At the r2SCAN level, BaPbTiSnO6 [Pmmm] shows a harmonic mean of the directional hole effective masses of 0.651 m₀, a polycrystalline shear modulus in the Voigt-Reuss-Hill approximation of 97.07 GPa, a VRH-averaged elastic modulus E of 245.8 GPa, a νH of 0.266, a polycrystalline longitudinal sound velocity of 6.308 km s⁻¹ and a transverse elastic wave velocity in the polycrystal of 3.563 km s⁻¹. At the LDA level, rhombohedral Pb3SSn2Te4 [No. 160] shows a harmonic mean of the directional hole effective masses of 0.121 m₀. According to PBEsol, tetragonal CoIrNb2Pb2 [No. 115] (remark: doubtful) has a harmonic mean of the directional hole effective masses of 0.399 m₀. At the PBEsol level, monoclinic InLa2O6Sc [No. 14] (remark: doubtful) shows a harmonic mean of the directional hole effective masses of 1.406 m₀. At the LDA level, a sheet of CaSn2Br6 [C2/m] (2 layers) (remark: doubtful) shows a harmonic mean of the directional hole effective masses of 1.901 m₀. According to HSE06, monoclinic I6Pb2Sr [No. 12] has a harmonic mean of the directional hole effective masses of 0.869 m₀. At the SOGGA level, HfSnPtSe6 [R3] shows a harmonic mean of the directional hole effective masses of 0.514 m₀. At the r2SCAN+rVV10 level, monoclinic F6Ge2Pb [No. 12] shows a harmonic mean of the directional hole effective masses of 1.411 m₀. According to rSCAN, monoclinic O7Sc2Zr2 [No. 12] (remark: doubtful) has a harmonic mean of the directional hole effective masses of 2.638 m₀. According to SCAN+rVV10, orthorhombic AtBr2Cl [No. 36] has a harmonic mean of the directional hole effective masses of 1.298 m₀ and an excess enthalpy over a mechanical mixture of Cmc21 AtCl3 and Cmc21 AtBr3 of -7.882 meV per atom. According to MVS, monoclinic MgO4Sn3 [No. 12] has a harmonic mean of the directional hole effective masses of 0.583 m₀. At the r2SCAN level, BaCuBiTe3 [P21/m] (remark: doubtful) shows a harmonic mean of the directional hole effective masses of 0.924 m₀.